Compound & Symmetry & Method & Remark & Magnetic moment [μB/atom] \\
\hline
In8Ag3Sr3 & No. 71 & DFT-r2SCAN & - & 0.00 \\
OsAl6Lu17O36 & No. 1 & DFT-r2SCAN & the magnetic order is undecided & 0.02 \\
Sillén-type BiBaO2Br & No. 63 & DFT-r2SCAN & - & 0.00 \\
Y5Zr3N8 & R-3m & DFT (LDA) & - & 0.00 \\
CsEuAsS3 & P21/c & r2SCAN+rVV10 & the magnetic order is undecided & 1.17 \\
SnHgAg2Se3S & No. 8 & r2SCAN+rVV10 & - & 0.00 \\
γ-dipotassium carbonate & - & r2SCAN+rVV10 & - & 0.00 \\
BaCrP2O7 & P-1 & r2SCAN+U & - & 0.00 \\